PBEsol predicts that Sc4Pd2NiZn in R-3m has an elastic constant C33 of 174.6 GPa, an elastic constant C44 of 28.81 GPa, a Poisson's ratio (Hill average) of 0.359, a longitudinal speed of sound in a polycrystal of 5.010 km/s, a transverse speed of sound in a polycrystal of 2.349 km/s and an elastic Debye temperature of 305.9 K. r2SCAN predicts that Ni$_3$IrY$_2$As$_4$ in P-4m2 has a density of states within about 0.4 eV of the Fermi level of 0.471 states/eV per atom. MACE-MPA-0 (machine-learned potential) gives a sheet of Nb$_3$Se$_2$ in I4/mmm (1 layer thick) (remark: doubtful: it includes the strain energy of another functional's geometry) a formation energy of -0.62 eV/atom. r2SCAN+rVV10 predicts that a (010)-oriented surface of Ti$_2$FeSi$_2$ in C2/m (5.6 Å thick film) has a work function of 4.42 eV.